DFT results

[r²SCAN+U+rVV10] monoclinic VCrF8 [C2/m, #12]: density = 3.62 g/cm³, energy above competing phases = 116 meV/atom